DFT-r2SCAN run on GdGaO3 (gadolinium orthogallate) in Pnma, no. 62 finished: zz component of the Gd electric-field-gradient tensor in its principal axis system = -14.2 ×10²¹ V/m², EFG asymmetry parameter η at the Gd site = 0.04, absolute value of eQV_zz/h at the gadolinium nucleus = 437 MHz, highest nuclear quadrupole resonance frequency of gadolinium = 219 MHz, zz component of the Ga electric-field-gradient tensor in its principal axis system = 1.51 ×10²¹ V/m², EFG asymmetry parameter η at the Ga site = 0.48
DFT-r2SCAN run on Y6Fe2Pd in Immm, no. 71 finished: density of states at the Fermi level = 0.81 per eV per atom
DFT-HSE06 run on PbCdF6 in R-3 finished: calculated smallest direct band-gap energy E_g,dir = 4.30 eV, calculated SOC-corrected band gap = 4.30 eV, calculated min. direct gap (incl. SOC) = 4.30 eV
DFT-r2SCAN run on MgIr4Sn6 in I-42m finished: maximum ρλ over the transport axes = 86.2 ×10⁻¹⁶ Ω m²
DFT-HSE06 run on Zn3AsAt3 in Pm finished: calculated electronic band gap = 1.86 eV
r²SCAN+U shifted to the HSE06 gap run on kotoite-type nickel orthoborate finished: zero-frequency electronic refractive index = 1.86, electronic contribution to the dielectric constant = 3.46, refractive index n (λ = 589 nm) = 1.89, birefringence Δn at long wavelengths = 0.033, birefringence at 589 nm = 0.037, reciprocal dispersive power = 44
r²SCAN+rVV10 run on NaCuCl4 in P2_1/c, no. 14 finished: effective mass of electrons = 2.60 mₑ
DFT-r2SCAN run on HfIr3Al2 in P4/mmm finished: G = 122 GPa, Young's modulus = 313 GPa, ν = 0.29, mass density = 15.3 g/cm^3, incompressibility K = 243 GPa, universal anisotropic index = 0.16
DFT-HSE06 run on C9H10Cl2N2 in P-1 finished: calculated smallest direct band-gap energy E_g,dir = 3.23 eV, calculated SOC-corrected band gap = 3.23 eV
DFT-r2SCAN run on Mg2Au2Ga3 in C2/m, no. 12 finished: bare intraband plasma frequency ħω_p = 6.46 eV, lowest of the three principal unscreened plasma energies = 5.78 eV, energy of the lowest-lying plasmon = 12.22 eV, Q_LSP (−ε′/ε″) at 633 nm = 0.44, solar absorptance α_s (opaque) = 28 %, VLT (10 nm film) = 17 %
r²SCAN+U run on Sr4Ca4Co7FeO24 in Cm finished: mean Bader effective charge Q_B of Sr = 1.63 e, mean Bader effective charge Q_B of Ca = 1.63 e, mean Bader effective charge Q_B of Co = 1.76 e, mean Bader effective charge Q_B of Fe = 1.96 e, mean Bader effective charge Q_B of O = -1.14 e
DFT-r2SCAN run on LaCo2Ru in R-3m finished: 5d-projected local density of states at the Fermi level per eV per lanthanum atom = 0.44, 4f-projected local density of states at the Fermi level per eV per lanthanum atom = 0.062, 3d-projected local density of states at the Fermi level per eV per cobalt atom = 0.93, 4d-projected local density of states at the Fermi level per eV per ruthenium atom = 0.45
DFT-r2SCAN run on Ti2Ta2Zn in Fmmm, no. 69 finished: volume-normalised absorption cross-section of a small spherical particle in water over 400–700 nm = 16 μm²/μm³, volume-normalised absorption cross-section of a small spherical particle in water over 700–1350 nm = 5.0 μm²/μm³
DFT-r2SCAN run on CrMnFeSb in F-43m, no. 216 finished: R at λ = 450 nm = 50 %, R at λ = 550 nm = 42 %, R at λ = 633 nm = 48 %, R at λ = 650 nm = 48 %
DFT-r2SCAN run on La5Cu2Ga5 in C2/m, no. 12 finished: maximum ρλ over the transport axes = 42.4 ×10⁻¹⁶ Ω m²
DFT-r2SCAN run on Sc3Pd12Ga in P4/mmm, no. 123 finished: average imaginary part of the interband relative permittivity (800–2500 nm) = 24